When Zr2ZnGa2 (Fdd2) is calculated with r²SCAN, the shear modulus is 77 GPa and the Young's modulus is 190 GPa. We ran PBE on Tm3Ni7B2 (R-3m) and found that its shear modulus is 67.8 GPa and its Young's modulus is 175 GPa. We ran r2SCAN+rVV10 on RbCd4As3 (P4/mmm) and found that its shear modulus is 15 GPa and its Young's modulus is 40 GPa. We ran r2SCAN+rVV10 on CdPbPo2 (P212121) and found that its shear modulus is 13.7 GPa and its Young's modulus is 35.2 GPa.